C interstitial near the nitrided SiO<sub>2</sub>/4H-SiC interface on the polar (0001) and (000-1) faces, 5.4 Å into the 4H-SiC from interface 2, the C face, (000-1), of 4H-SiC against nitrided SiO2, bonded to 1 C + 2 Si at charge +2, bonded to 4 Si at charge -2 by TASK (remark: one site in one model; the defect moves or rebonds away from this site; its depth differs with its charge; the same calculation in HSE06 missed its lab check) → effective correlation energy U for defect charge q = -1 0.17 eV